First-principles data

zincblende GaSb, Pd interstitial (Pd_i) by HSE06 → distance from the Pd atom to its nearest neighbour, Ga (charge 0) 2.53 Å